First-principles data

monoclinic HfO2, (Ta_{Hf}–Ba_{Hf}) defect complex, charge -2, spin 1/2, about C1 symmetry, nucleus: Ba with 7 O at 2.36 to 2.59 Å, part of the defect, 3.35 Å from the atom with the most spin; r2SCAN on HSE06 geometries; net unpaired spin inside the atomic Voronoi polyhedron: 0.001 electrons